Simulation summary

| crystal | space group | method | result |
|---|---|---|---|
| Ga₄Al₂Sn | P1̄, triclinic | r2SCAN meta-GGA | unscreened plasma energy of free electrons 9.10 eV; least unscreened plasma energy over polarisations 8.29 eV; lowest plasmon 14.11 eV; plasmonic quality −ε1/ε2 at 633 nm 1.8; sunlight absorbed by an opaque piece 11 %; daylight through a 10 nm film 8 % |
| Ta₃Ru₅ | Pbam, orthorhombic | r2SCAN meta-GGA | unscreened plasma energy of free electrons 3.35 eV; least unscreened plasma energy over polarisations 2.73 eV; lowest plasmon 11.29 eV; sunlight absorbed by an opaque piece 43 %; daylight through a 10 nm film 14 %; width of hyperbolic range 0.00 eV |
| MgCu₅Ga₇ | Imm2, orthorhombic | r2SCAN meta-GGA | unscreened plasma energy of free electrons 5.52 eV; least unscreened plasma energy over polarisations 4.84 eV; lowest plasmon 14.80 eV; plasmonic quality −ε1/ε2 at 633 nm 0.80; sunlight absorbed by an opaque piece 23 %; daylight through a 10 nm film 12 % |
| Sc₄AgGa₃ | P4/mmm, tetragonal | r2SCAN meta-GGA | unscreened plasma energy of free electrons 2.93 eV; lowest plasmon 13.69 eV; plasmonic quality −ε1/ε2 at 633 nm 0.06; sunlight absorbed by an opaque piece 46 %; daylight through a 10 nm film 25 %; width of hyperbolic range 0.00 eV |
| Sc3ZrAu4 | R-3m | r2SCAN meta-GGA | unscreened plasma energy of free electrons 4.39 eV; least unscreened plasma energy over polarisations 4.29 eV; lowest plasmon 12.07 eV; plasmonic quality −ε1/ε2 at 633 nm 0.52; sunlight absorbed by an opaque piece 42 %; daylight through a 10 nm film 56 % |
| VWRuPt | Pmmm | r2SCAN meta-GGA | unscreened plasma energy of free electrons 6.67 eV; least unscreened plasma energy over polarisations 6.49 eV; lowest plasmon 13.33 eV; plasmonic quality −ε1/ε2 at 633 nm 0.03; sunlight absorbed by an opaque piece 35 %; daylight through a 10 nm film 12 % |
| PtGeTe | Pmn21 | r2SCAN meta-GGA | unscreened plasma energy of free electrons 2.13 eV; least unscreened plasma energy over polarisations 1.78 eV; lowest plasmon 19.00 eV; interband onset 0.50 eV; sunlight absorbed by an opaque piece 49 %; daylight through a 10 nm film 17 % |
| PrRh3C | Pm-3m | r2SCAN meta-GGA | unscreened plasma energy of free electrons 2.72 eV; lowest plasmon 7.32 eV; sunlight absorbed by an opaque piece 49 %; daylight through a 10 nm film 16 %; mean interband ε2 from 800 to 2500 nm 22 |
| SrAg₄F₁₂ | Im3̄m, cubic | r2SCAN meta-GGA | unscreened plasma energy of free electrons 3.63 eV; lowest plasmon 3.62 eV; width of clear window above plasmon 7.89 eV; plasmonic quality −ε1/ε2 at 633 nm 3.9; sunlight absorbed by an opaque piece 30 %; daylight through a 10 nm film 88 % |
| Rh₃CuIn₂ | P4/mmm, tetragonal | r2SCAN meta-GGA | unscreened plasma energy of free electrons 4.57 eV; least unscreened plasma energy over polarisations 3.94 eV; lowest plasmon 12.64 eV; plasmonic quality −ε1/ε2 at 633 nm 0.07; sunlight absorbed by an opaque piece 41 %; daylight through a 10 nm film 24 % |
| Fe₃Co | P4/nmm, tetragonal | r2SCAN meta-GGA | unscreened plasma energy of free electrons 6.28 eV; least unscreened plasma energy over polarisations 6.12 eV; lowest plasmon 7.02 eV; plasmonic quality −ε1/ε2 at 633 nm 0.13; sunlight absorbed by an opaque piece 37 %; daylight through a 10 nm film 25 % |
| TaNiZn | P6̄2m, hexagonal | r2SCAN meta-GGA | unscreened plasma energy of free electrons 3.84 eV; least unscreened plasma energy over polarisations 1.71 eV; lowest plasmon 16.70 eV; sunlight absorbed by an opaque piece 42 %; daylight through a 10 nm film 17 %; width of hyperbolic range 0.00 eV |
| Y₂Ga₂Al₃ | C2/m, monoclinic | r2SCAN meta-GGA | unscreened plasma energy of free electrons 3.71 eV; least unscreened plasma energy over polarisations 3.01 eV; lowest plasmon 14.42 eV; sunlight absorbed by an opaque piece 40 %; daylight through a 10 nm film 18 %; width of hyperbolic range 0.00 eV |
| Nb₃Pt₂N | P4₁32, cubic | r2SCAN meta-GGA | unscreened plasma energy of free electrons 2.26 eV; lowest plasmon 13.23 eV; sunlight absorbed by an opaque piece 38 %; daylight through a 10 nm film 17 %; mean interband ε2 from 800 to 2500 nm 62 |
| Ca₃Zn₂Bi₄ | C2/m, monoclinic | r²SCAN+rVV10 | unscreened plasma energy of free electrons 2.58 eV; least unscreened plasma energy over polarisations 1.67 eV; lowest plasmon 11.82 eV; sunlight absorbed by an opaque piece 57 %; daylight through a 10 nm film 22 %; width of hyperbolic range 0.11 eV |
| Ca₂ScPd₄Ga₃ | P4̄m2, tetragonal | r2SCAN meta-GGA | unscreened plasma energy of free electrons 3.37 eV; least unscreened plasma energy over polarisations 2.24 eV; lowest plasmon 11.26 eV; plasmonic quality −ε1/ε2 at 633 nm 0.56; sunlight absorbed by an opaque piece 37 %; daylight through a 10 nm film 34 % |
| Pd₆InTe₂ | P6̄2m, hexagonal | r2SCAN meta-GGA | unscreened plasma energy of free electrons 3.50 eV; least unscreened plasma energy over polarisations 3.13 eV; plasmonic quality −ε1/ε2 at 633 nm 0.25; sunlight absorbed by an opaque piece 42 %; daylight through a 10 nm film 23 %; width of hyperbolic range 0.00 eV |
| Mg₄InGa₂ | R3̄m, rhombohedral | r2SCAN meta-GGA | unscreened plasma energy of free electrons 5.38 eV; least unscreened plasma energy over polarisations 5.27 eV; lowest plasmon 12.03 eV; plasmonic quality −ε1/ε2 at 633 nm 0.83; sunlight absorbed by an opaque piece 25 %; daylight through a 10 nm film 11 % |
| Sc₂HfAs₃ | I4/mmm, tetragonal | r2SCAN meta-GGA | unscreened plasma energy of free electrons 4.46 eV; lowest plasmon 18.19 eV; sunlight absorbed by an opaque piece 57 %; daylight through a 10 nm film 37 %; width of hyperbolic range 0.00 eV; mean interband ε2 from 800 to 2500 nm 7.2 |
| TiNbNi₂ | P4/mmm, tetragonal | r2SCAN meta-GGA | unscreened plasma energy of free electrons 5.36 eV; least unscreened plasma energy over polarisations 3.44 eV; lowest plasmon 16.18 eV; plasmonic quality −ε1/ε2 at 633 nm 0.18; sunlight absorbed by an opaque piece 39 %; daylight through a 10 nm film 30 % |
| MgPd₅Sb | P4/mmm, tetragonal | r2SCAN meta-GGA | unscreened plasma energy of free electrons 4.81 eV; least unscreened plasma energy over polarisations 4.47 eV; plasmonic quality −ε1/ε2 at 633 nm 0.38; sunlight absorbed by an opaque piece 37 %; daylight through a 10 nm film 22 %; width of hyperbolic range 0.00 eV |
| Nd₂Ni₂In | P4/mbm, tetragonal | r2SCAN meta-GGA | unscreened plasma energy of free electrons 3.63 eV; least unscreened plasma energy over polarisations 3.29 eV; lowest plasmon 12.86 eV; plasmonic quality −ε1/ε2 at 633 nm 0.14; sunlight absorbed by an opaque piece 38 %; daylight through a 10 nm film 22 % |
| MgCu₃Zn₉ | C2/m, monoclinic | r2SCAN meta-GGA | unscreened plasma energy of free electrons 5.69 eV; least unscreened plasma energy over polarisations 5.42 eV; lowest plasmon 12.44 eV; plasmonic quality −ε1/ε2 at 633 nm 1.1; sunlight absorbed by an opaque piece 22 %; daylight through a 10 nm film 17 % |
| EuAg4In8 | I4/mmm | r2SCAN meta-GGA | unscreened plasma energy of free electrons 4.69 eV; lowest plasmon 11.02 eV; plasmonic quality −ε1/ε2 at 633 nm 0.92; sunlight absorbed by an opaque piece 23 %; daylight through a 10 nm film 16 %; width of hyperbolic range 0.00 eV |